{"formula": "Ba₂TaIrSe₆", "sg": "Pnnm", "xc": "PBEsol", "formation enthalpy [eV atom⁻¹]": -1.17}
{"formula": "K2CuAuCl6", "sg": "P21/c", "xc": "HSEsol", "theoretical minimum vertical gap between the valence and conduction bands [eV]": 1.35, "theoretical Eg^SOC [eV]": 1.32, "crystallographic density Dx [g/cm³]": 3.49, "energy above the lowest-energy combination of other phases [meV/atom]": 25}
{"formula": "Na₄ScO₂F₃", "sg": "C2/m", "xc": "HSE06", "theoretical band gap Eg [eV]": 5.57}
{"formula": "rutile-type OsO₂", "xc": "PBE", "formation enthalpy [eV atom⁻¹]": -0.89, "experiment": "formation enthalpy -70.4 kcal/mol (298 K)"}
{"formula": "LaNb3O6", "sg": "Immm", "xc": "r2SCAN+D4", "crystallographic density Dx [g/cm³]": 6.68, "density of states at the Fermi energy [per eV per atom]": 0.301}
{"formula": "Hf₂Zr₂Zn₃", "sg": "P6/mmm", "xc": "r2SCAN", "net spin moment [μ_B/atom]": 0.00}
{"formula": "Ba3Fe3O7", "sg": "C2/c", "xc": "r2SCAN", "largest altermagnetic splitting between spin-up and spin-down bands [eV]": 0.22, "average AM spin splitting [eV]": 0.043, "energy of the lowest non-altermagnetic order relative to the lowest altermagnetic order [meV per magnetic atom]": 33.1}
{"formula": "K2MgF4", "sg": "I4/mmm", "xc": "r2SCAN0", "theoretical minimum vertical gap between the valence and conduction bands [eV]": 10.33, "crystallographic density Dx [g/cm³]": 2.93, "energy above the lowest-energy combination of other phases [meV/atom]": -3, "experiment": "density 2.88 g/cm³ (pycnometry)"}